First-principles data

crystal & symmetry & case & functional & remark & result \\
\hline
CuZnGaSe$_3$ & #8 & Ga antisite on the Zn site & r2SCAN with HSE06 band edges & - & ε(+1/0) − E$_v$ 1.18 eV; E$_c$ − ε(+1/0) 0.01 eV \\
In$_2$Se$_2$S & #12 & Mg substitutional on In, site 4i at 0.34 0 -0.0, in the growth that favours it most & r2SCAN+rVV10 with HSE06 band edges & further charges may be stable; The perfect crystal gains by a distortion that a defect or a carrier set off in another calculation, so it is probably unstable at 0 K, and these numbers are for the undistorted form & ΔE$_f$(q = +3) with the Fermi energy at the VBM 1.08 eV; ΔE$_f$(q = +1) with the Fermi energy at the VBM 1.22 eV; ΔE$_f$(q = 0) with the Fermi energy at the VBM 1.24 eV; ΔE$_f$(q = -1) with the Fermi energy at the VBM 1.74 eV \\